{"compound": "Cu2ZrCa", "space_group": "P4/mmm", "system": "on the lattice of CaZrIr2", "method": "DFT (PBEsol)", "remark": "doubtful", "mean Fermi speed [10⁵ m/s]": 3.360, "bare c-axis plasma frequency ω_p,c [eV]": 2.461, "bulk resistivity × MFP, c direction [10⁻¹⁶ Ω m²]": 27.45}
{"compound": "FeTi2H2", "space_group": "I4/mmm", "method": "r2SCAN meta-GGA", "density of states N(E) averaged over approximately E_F ± 0.2 eV [states/eV per atom]": 0.231}
{"compound": "V8SiGe3", "space_group": "P422", "method": "TM", "volume per atom [Å3/atom]": 13.7}
{"compound": "In2CdTeSSe2", "space_group": "P1", "method": "r2SCAN meta-GGA", "calculated E_g [eV]": 1.36}
{"compound": "Zn5S2Se2Te", "space_group": "R3m", "system": "+3% biaxial strain in the (10-10) plane, other dimensions held", "method": "HSE12+SOC", "calculated E_g (direct) [eV]": 0.955, "total energy per atom referenced to zero strain [meV/atom]": 18.12, "half-trace of the in-plane stress tensor (compression negative) [GPa]": 3.968}
{"compound": "AuNb2C", "space_group": "R3m", "method": "DFT (PBEsol)", "volume per atom [Å3/atom]": 14.6}
{"compound": "PtVTa2", "space_group": "P4/mmm", "method": "DFT (PBEsol)", "remark": "without LO-TO splitting", "ω_max(Γ) [cm⁻¹]": 265}
{"compound": "PdIrGeSi", "space_group": "Cmmm", "method": "HSE06 hybrid DFT", "calculated E_g [eV]": 0.00}
{"compound": "Cd3BeSe4", "space_group": "P-43m", "method": "PBEsol+D3(BJ)", "volume per atom [Å3/atom]": 24.1}
{"compound": "WCoN2", "space_group": "P63mc", "method": "DFT (PBEsol)", "remark": "not the ground state", "total magnetic moment per atom [μB/atom]": 0.57}
{"compound": "SiSbH", "space_group": "R3m", "method": "RPA@r²SCAN", "heat of formation [eV per atom]": 0.16}
{"compound": "Ba4PIBr4", "space_group": "Cm", "method": "DFT (PBEsol)", "heat of formation [eV per atom]": -2.01}
{"compound": "GaNiSrGe2", "space_group": "I4mm", "system": "on the lattice of SrNiSnGe2", "method": "HSE06 hybrid DFT", "density of states N(E) averaged over approximately E_F ± 0.2 eV [states/eV per atom]": 0.272}
{"compound": "Ag3AuLa2", "space_group": "Pmm2", "system": "at 3 GPa", "method": "HSE06 hybrid DFT", "volume per atom [Å3/atom]": 23.9}
{"compound": "MoIr3Al2", "space_group": "P4/mmm", "method": "PBEsol+DMFT", "maximum long-time d-shell magnetic moment in the paramagnetic phase [Bohr magnetons]": 0.158, "largest unscreened (instantaneous) d-shell local moment [Bohr magnetons]": 1.776, "quasiparticle mass enhancement 1/Z": 1.080}
{"compound": "Zr2CN", "space_group": "P4mm", "method": "SCAN", "remark": "doubtful: it includes the strain energy of another functional's geometry", "heat of formation [eV per atom]": -1.56}